Calculated properties

According to DFT (r2SCAN), YTe [P63/mmc] has an E_form of -1.57 eV atom⁻¹. According to SevenNet-0 (machine-learned potential), hexagonal Nb5Ga3C [P63/mcm, no. 193] has an E_form of -0.45 eV atom⁻¹. At the r2SCAN-L level, tetragonal Ti7Ru [I4/mmm, no. 139] shows an E_form of -0.11 eV atom⁻¹. According to r2SCAN+SOC, Ti3Ga2 [P4/mbm] (remark: doubtful: it includes the strain energy of another functional's geometry) has an E_form of -0.46 eV atom⁻¹.